thermal ALD of NiSi on Ni/Si-terminated NiSi(010) (axes b < a < c) from NiCp2, then SiH4, doses: 10 Pa for 2 s then 100 Pa for 10 s, with 5 s purges
functional: a mean-field microkinetic model on rev-vdW-DF2 (worse than guessing on published processes)
remark: this model missed its lab check; growth from the precursor alone may be false; the model has no sink for the precursor's carbon, so any that stays limits growth; no growth of NiSi, with solid SiC favoured; that may be false, as this functional puts deposition too far uphill
net number of Ni atoms deposited per unit area per cycle at 100 °C: 0.0094 atoms/nm²
net number of Si atoms deposited per unit area per cycle at 100 °C: 0.019 atoms/nm²
net number of Ni atoms deposited per unit area per cycle at 400 °C: 0.035 atoms/nm²
net number of Si atoms deposited per unit area per cycle at 400 °C: 0.069 atoms/nm²

amorphous In-Ga-Zn oxide (In:Ga:Zn = 2:3:1), In atom (bonded to 6 O; 3.58 Å from the defect) at interstitial H (charge +1; as a hydroxyl; nearest metals Ga at 2.4 Å, Ga at 2.5 Å, Ga at 3.2 Å, Ga at 3.2 Å and In at 3.5 Å)
functional: HSE06 on r2SCAN geometries
remark: such values missed their lab check, which had only other elements; a learned potential made the glass; includes a lasting rearrangement of the glass
¹¹⁵In quadrupole coupling C_Q (eQV_zz/h): -282 MHz

bixbyite (Ia-3) In2O3 with a hydroxylated (111) face carrying bridging OH at an areal density of 3.4 nm⁻², surface O atom (bonded to H and In, and to In of the adsorbate; 0.8 Å above the adsorbate-free surface's top heavy atom) beside the adsorbed product of the step O-InMe2* + H2O → O-InMe(OH)* + CH4 (earlier: InMe3 binds at O-H and loses Me as CH4), surface concentration Γ = 0.56 nm⁻²
functional: r2SCAN ΔSCF on r2SCAN+rVV10 geometries
remark: its lab check passed, but had no case like this; the product may have lower forms
EB(O 1s) (adsorbate-free surface E_vac = 0, calibrated to one experimental line): 535.83 eV
O 1s BE shift from the substrate signal: 1.96 eV
O 1s core-level shift excluding final-state screening, relative to the same line of the substrate: 0.71 eV
final-state contribution to the O 1s core-level shift relative to the substrate peak: 1.25 eV

aqueous GeH2(SiH3)-SiH3 + OH⁻ reaction (Ge–Si cleavage, SiGe cluster model), explicit solvation by 6 extra waters, 1 molar etchant, direct channel, not via an adduct
functional: ωB97M-V/C-PCM//B3LYP-D4
remark: this method missed its lab check; no saddle was found, so a constrained structure stands in for it
ΔG(TS1) vs. separated reactants (Ge-O forms, Ge-Si breaks, 25 °C): 119.5 kJ mol⁻¹